Within ωB97X-D3(BJ), gaseous AlMe(OEt)⁺ (singlet, cation of: ethoxo(methyl)aluminium) is found to have a zero-point energy of 2.926 eV.